Computed values

| formula | space group | case | method | remark | result |
|---|---|---|---|---|---|
| rhombohedral Cd₄SSe₂Te | No. 160 | - | AM05 | doubtful: the gap is so narrow that the bands may be crossed or inverted | calculated E_g^dir 0.027 eV |
| RhClI2 | C2/m | - | LDA | doubtful: it includes the strain energy of another functional's geometry | E_f -0.72 eV per atom |
| tetragonal TiNi₄ | No. 87 | - | EAM (force field) | - | bulk modulus B 153 GPa |
| tetragonal NdIrSi₃ | No. 107 | with the lattice vectors of NdCoSi₃ | GGA-PBEsol | - | DOS near E_F (about ±0.2 eV) 1.056 states/eV per atom; spin polarisation near the Fermi level 74.03 %; highest spin moment of any atom 3.095 μB |